With ωB97M-V without VV10//ωB97X-D3(BJ), we obtain for gaseous InF2(NH2) (name: amidodifluoroindium) (remark: not checked against measurements) a mean electronic polarisability at zero frequency of 6.13 Å^3.
With ωB97M-V without VV10//ωB97X-D3(BJ), we obtain for gaseous AlMe2Ph (name: dimethyl(phenyl)aluminium) (remark: not checked against measurements) a mean electronic polarisability at zero frequency of 18.1 Å^3.
With ωB97M-V without VV10//ωB97X-D3(BJ), we obtain for gaseous InMe2(OtBu) (name: (tert-butoxo)dimethylindium) (remark: not checked against measurements) a mean electronic polarisability at zero frequency of 17.5 Å^3.
Calculations on gaseous Sn(OH) (name: hydroxotin) with ωB97M-V without VV10//ωB97X-D3(BJ) (remark: not checked against measurements) yield a mean electronic polarisability at zero frequency of 8.10 Å^3.
With ωB97M-V without VV10//ωB97X-D3(BJ), we obtain for gaseous Ta(NtBu)F2 (name: (tert-butylimido)difluorotantalum) (remark: not checked against measurements) a mean electronic polarisability at zero frequency of 15.2 Å^3.
With ωB97M-V without VV10//ωB97X-D3(BJ), we obtain for gaseous ZnMe(NHMe) (name: methyl(methylamido)zinc) (remark: not checked against measurements) a mean electronic polarisability at zero frequency of 9.09 Å^3.
With ωB97M-V without VV10//ωB97X-D3(BJ), we obtain for gaseous GeH3(OSiMe3) (name: (trimethylsiloxy)germane) (remark: not checked against measurements) a mean electronic polarisability at zero frequency of 14.3 Å^3.
Calculations on gaseous Lu(OH) (name: hydroxolutetium) with ωB97M-V without VV10//ωB97X-D3(BJ) (remark: not checked against measurements) yield a mean electronic polarisability at zero frequency of 15.8 Å^3.
Calculations on gaseous SbOF (name: fluorooxoantimony) with ωB97M-V without VV10//ωB97X-D3(BJ) (remark: not checked against measurements) yield a mean electronic polarisability at zero frequency of 5.83 Å^3.
With ωB97M-V without VV10//ωB97X-D3(BJ), we obtain for gaseous BH(NHMe)2 (name: bis(methylamino)borane) (remark: not checked against measurements) a mean electronic polarisability at zero frequency of 8.95 Å^3.
Calculations on gaseous SnCl3(OtBu) (name: (tert-butoxo)trichlorotin) with ωB97M-V without VV10//ωB97X-D3(BJ) (remark: not checked against measurements) yield a mean electronic polarisability at zero frequency of 19.6 Å^3.
Calculations on gaseous GeFI2 (name: fluorodiiodogermyl radical) with ωB97M-V without VV10//ωB97X-D3(BJ) (remark: not checked against measurements) yield a mean electronic polarisability at zero frequency of 16.0 Å^3.